Computed values

compound	symmetry	case	method	remark	result
PbSnS3	Pnma	neutral Sn vacancy, Sn-rich	r2SCAN+rVV10	-	change in total magnetization 0.0 Bohr magnetons
TiOsSi	No. 46	neutral Os-site vacancy, site 4a at 0 0 0.33, Os-rich	DFT (r2SCAN)	Another defect let the crystal relax to a form that is 3 meV per atom lower, so the crystal may be unstable, though in a metal so small a gain may come from the sampling of k-points	E_f 1.86 eV
silicon	-	Al on a lattice site next to N on a lattice site	DFT (r2SCAN)	-	ΔE relative to the closest pair (lowest found, q = 0, d = 3.85 Å) 1.17 eV; ΔE relative to the closest pair (lowest found, q = 0, d = 4.52 Å) 1.37 eV; ΔE relative to the closest pair (lowest found, q = 0, d = 5.45 Å) 1.37 eV
Tb2Ti2O5S2	I4/mmm	Ho on Tb's site, in the growth that favours it most	r2SCAN with HSE06 band edges	-	charge-state 0 formation energy (EF at the VB maximum) 0.05 eV
C10H13O11Pr	No. 2	(010) surface plane, 2 H (out of H3O) termination above HO (out of H3O) and CH3, from the bulk band edges	r2SCAN+rVV10	4f levels left out	electron affinity χ 2.63 eV
benitoite-type BaTiSi3O9	-	neutral Si-site vacancy, Si-rich	DFT (r2SCAN)	-	E_f 12.65 eV
Pb3ZrTi2O9	No. 25	Mn substitutional on Zr	r2SCAN with HSE06 band edges	further charges may be stable	number of unpaired electrons in the +1 charge state 2; number of unpaired electrons in the 0 charge state 3; number of unpaired electrons in the -1 charge state 4; number of unpaired electrons in the -2 charge state 5
Sr2P2S6	No. 14	Cl substitutional on S, site 4e at 0.36 0.5 0.26, in the growth that favours it most	r2SCAN with HSE06 band edges	further charges may be stable	charge-state +1 formation energy (EF at the VB maximum) -0.54 eV; charge-state 0 formation energy (EF at the VB maximum) 1.55 eV; charge-state -1 formation energy (EF at the VB maximum) 3.69 eV
Rh3Te2	No. 63	(100) surface plane, Rh3Te2 termination above Rh3Te2	DFT (r2SCAN)	-	shift of the outer Rh atoms toward the vacuum, relative to the slab midplane -0.24 angstrom
Gd2TiO5	Pnma	(001) surface, ending in O over Gd, from the bulk band edges	DFT (r2SCAN)	-	electron affinity χ 1.85 eV
chalcopyrite magnesium silicon arsenide	-	Si interstitial, in the growth that favours it most	r2SCAN with HSE06 band edges	further charges may be stable	defect formation energy with EF halfway between the VBM and CBM 3.02 eV
ScxTi1−xPd2In (x = 0.5)	No. 225	disordered solid solution	DFT (r2SCAN)	-	enthalpy of mixing -3.3 meV per atom; regular-solution interaction parameter -0.052 eV per shared site; density ρ 9.19 g/cc; unit-cell volume increase over the Vegard value 0.0 %